Calculated properties

With rev-vdW-DF2, we obtain for the band of the Si-O stretch of O bonded to Hf and Si (mixed with the symmetric Hf-O stretch of O bonded to Hf and Si; the higher in wavenumber of 2 such; one mode per cell) at the reacting site after the step O-H* + O-HfBr3* → (O)2HfBr2* + HBr (earlier: HfBr4 binds at O-H and loses Br as HBr) on amorphous SiO2 with 4.1 OH per nm² (1.5 nm² cell) (remark: such values missed their lab check in r2SCAN+rVV10; one small patch, and a learned potential made the glass; the product may have lower forms) a vibrational frequency in the harmonic approximation of 1039 cm^-1.